InGa2TeSe2, two-dimensional crystal, uniaxially strained in-plane by +3%, normal to a shortest lattice vector by LDA -> hole mass (harmonic mean over directions) 0.216 m_e, energy relative to the unstrained cell 5.384 meV/atom, uniaxial stress, positive in tension 1.732 N/m
C5RuSe5 (C2/c, monoclinic) by BEEF-vdW -> hole mass (harmonic mean over directions) 1.110 m_e